Computed values

Within r2SCAN with HSE06 band edges, a VZn3 contact on ZnO(000-1) (remark: this method failed its lab check) is found to have an Ec − EF at the interface of 0.50 eV and an EF − Ev at the interface of 2.00 eV.
Within DFT-HSE06, interstitial fluorine segregated at the PtSi(110)/Si0.5Ge0.5(111) interface (1.25×10¹⁴ cm⁻²) (remark: another sort of site lies lower; a lone dopant may differ; an idealized interface; the same calculation in r2SCAN failed its lab check) is found to have an energy of an interstitial in Si0.5Ge0.5 away from the interface, relative to the main interface site of 1.27 eV, a relative energy of the interface interstitial (main interface site as zero) of 0.00 eV and an energy of an interstitial in PtSi away from the interface, relative to the main interface site of 2.79 eV.